First-principles data

Task: estimate the DFT-r2SCAN result for the neutral O vacancy (V_O) in Lu7HfW11SbO48 (space group P1, #1) (O-rich).
Answer: defect formation energy 2.22 eV

Task: estimate the DFT-HSE06 result for MoO3 (molybdic oxide) (space group P212121, #19).
Answer: computed band gap 3.11 eV
In the lab, MoO3 (Pnma) shows a band gap of 2.9 eV (direct).